Computed values

wurtzite gallium(III) nitride, (O_{N}–Fe_{Ga}) defect complex, charge 0, spin 2, about Cs symmetry, nucleus: N with 3 Ga at 1.90 to 1.92 Å and 1 Fe at 2.07 Å, 2.07 Å from the atom with the most spin / PBEsol on HSE06 geometries / ¹⁴N isotropic hyperfine coupling constant 3.40 MHz / ¹⁴N anisotropic hyperfine constant b (A∥ = a + 2b) 0.76 MHz / e²Qq/h (¹⁴N) -0.90 MHz / atomic spin population (Voronoi partitioning) 0.080 electrons
w-aluminium nitride, Mn_{Al}, charge +2, spin 1, about C3v symmetry, nucleus: N with 4 Al at 1.87 to 1.90 Å, 3.66 Å from the atom with the most spin, mean of 6 alike / r²SCAN on HSE06 geometries (remark: in a test radical the isotropic part was over 25% off the all-electron value) / ¹⁴N isotropic hyperfine coupling constant 0.45 MHz / ¹⁴N anisotropic hyperfine constant b (A∥ = a + 2b) 0.15 MHz
boron nitride (BN) (F-43m), (Be_{B}–Be_{B}) defect complex, charge -1, spin 1/2, about C2v symmetry, nucleus: N with 4 B at 1.56 to 1.58 Å, 5.11 Å from the atom with the most spin, mean of 2 alike / hybrid DFT (HSE06) / ¹⁴N isotropic hyperfine coupling constant 1.69 MHz / ¹⁴N anisotropic hyperfine constant b (A∥ = a + 2b) 1.14 MHz / e²Qq/h (¹⁴N) 0.06 MHz / atomic spin population (Voronoi partitioning) 0.017 electrons / l = 0 projected spin population in the atom's PAW sphere 0.001 electrons / p-projected spin magnetization within the atom's PAW sphere 0.014 electrons